wet-etch reaction in which aqueous OH⁻ breaks the Si-Si bond of silicon modeled as a SiH2(OH)-SiH2F cluster, extra explicit waters: 3, etchant: 1 M, mechanism: associative by DLPNO-CCSD(T)/CBS//B3LYP-D4 plus ωB97M-V/SMD solvation (remark: this method missed its lab check) -> Gibbs energy of the product complex relative to the separated reactants (25 °C) -103.2 kJ/mol
near-interface N dangling bond with mixed back bonds (two Ga, one Al) for Si3N4 on polar-oriented Al0.25Ga0.75N, 1.0 Å into the Al0.25Ga0.75N from interface 2, the N face, (000-1), of Al0.25Ga0.75N against Si3N4, total charge 0, reaction: N-H + H′2 → N-H′ + HH′ by r2SCAN meta-GGA (remark: one path at one site in one model; an end point may not be fully relaxed; the path dips below its end; not checked against measurements) -> reaction energy (final less initial state) 0.00 eV
GaN (wurtzite), Li content 12.5% and P content 12.5% of cation sites, cell and ions relaxed to zero stress, single Ga36Li6P6N48 SQS cell by r2SCAN+rVV10 (remark: not checked against measurements) -> electromechanical coupling kt² 0.4 %
the gas-phase reaction WOF4(NCMe) → WOF4 + MeCN, NCMe: acetonitrile by PBE0-D3(BJ) (remark: this method missed its lab check) -> bond dissociation enthalpy at 298 K 70.3 kJ/mol, reaction entropy at 298 K and 1 bar 121 J/(mol K)
gas-phase reaction MoH2(EtCp)2 → MoH2(EtCp) + EtCp by RPBE//PBE0-D3(BJ) (remark: not checked against measurements; a ground state's spin is unsure) -> reaction enthalpy at 298 K 405.5 kJ/mol
the second intermediate in the aqueous cleavage of the Si-Si bond of Si(SiH3)(OH)2-SiH3 (a cluster model of silicon) by water (helped by ethylenediamine), 3 further explicit waters, etchant at 1 mol/L, associative path; at this point: with the bond broken and a new group on the center by ωB97M-V/SMD//B3LYP-D4 -> intrinsic atomic orbital charge on the central Si 1.53 e, intrinsic atomic orbital charge on the leaving Si -0.27 e
diamond cubic Si (Fd-3m), B on Si's site next to interstitial Cr, charge 0, spin 5/2, about C3v symmetry, nucleus: Si with 4 Si at 2.35 to 2.36 Å, 4.61 Å from the atom with the most spin, mean of 3 alike by HSE06 hybrid DFT (remark: the isotropic part lacks core polarization) -> isotropic ²⁹Si hyperfine coupling a -3.10 MHz, axial ²⁹Si hyperfine coupling b (A∥ = a + 2b) -0.22 MHz
SiHCl2/MoSi2(112) adsorption system (tetragonal phase, Si-terminated, 16.9 Si/nm² preadsorbed), surface cell area 1.24 nm² by RPBE//rev-vdW-DF2 (remark: the same calculation in rev-vdW-DF2 missed its lab check on clean surfaces; the surface itself rearranges; the layer rearranges into a lower form than its reference; the layer has a lower arrangement that the search missed) -> formation energy (against HCl(g), SiH4(g) and H2(g)) -1.76 eV